When strontium tungsten oxide (SrWO4) (P21/c) is calculated with HSE06, the computed VBM–CBM gap is 6.33 eV.
We ran HSE06 on NiCe3Si3 (Imm2) and found that its computed VBM–CBM gap is 0.00 eV.
We ran HSE06 on OsNaO4 (I41/a) and found that its computed VBM–CBM gap is 1.65 eV.
We ran HSE06 on TaLuRa2O6 (Fm-3m) and found that its computed VBM–CBM gap is 5.12 eV.
We ran GW (G0W0 from r2SCAN) on Zn3Sr2As2O2 (I4/mmm) and found that its computed VBM–CBM gap is 1.71 eV.
We ran HSE06 on BiRhSr3 (C2/m) and found that its computed VBM–CBM gap is 0.00 eV.
When In3Pd4Zr (P4/mmm) is calculated with r2SCAN, the computed VBM–CBM gap is 0.00 eV.
We ran r2SCAN+rVV10 on PaCuKTe3 (Cmcm) and found that its computed VBM–CBM gap is 0.73 eV.
We ran r2SCAN on calcium dihydroxide (Ca(OH)2) (C2/c) and found that its computed VBM–CBM gap is 5.14 eV.
We ran HSE06 on Fe5P6TeO24 (P1) and found that its computed VBM–CBM gap is 0.58 eV.
We ran HSE06 on Ni2Pt3 (R-3m) and found that its computed VBM–CBM gap is 0.00 eV.
When WPaRbO6 (Imma) is calculated with HSE06, the computed VBM–CBM gap is 3.37 eV.
We ran HSE06 on C10H10O4 (P-1) and found that its computed VBM–CBM gap is 5.97 eV.
When cesium hydrogen sulfide (CsSH) (I4/m) is calculated with HSE06, the computed VBM–CBM gap is 4.56 eV.
When Pu2K3O7 (I4/mmm) is calculated with HSE06, the computed VBM–CBM gap is 0.00 eV.
When Hf4In2BN (P-3m1) is calculated with r2SCAN, the computed VBM–CBM gap is 0.00 eV.
We ran HSE06 on InTlAt2 (R-3m) and found that its computed VBM–CBM gap is 1.48 eV.
We ran HSE06 on Cs2NaSbF6 (R-3m) and found that its computed VBM–CBM gap is 5.33 eV.
We ran HSE06 on AgMnAuO4 (Imma) and found that its computed VBM–CBM gap is 1.32 eV.
We ran r2SCAN on CsC10 (Im-3) and found that its computed VBM–CBM gap is 0.79 eV.
When CoSrP2O7 (P21/c) is calculated with HSE06, the computed VBM–CBM gap is 4.96 eV.
When Pt12NiMn3 (P4/mmm) is calculated with r2SCAN, the computed VBM–CBM gap is 0.00 eV.
We ran HSE06 on stannite CuZn2InS4 (I-42m) and found that its computed VBM–CBM gap is 2.05 eV.
When AlGaIrCa (C2/m) is calculated with r2SCAN, the computed VBM–CBM gap is 0.00 eV.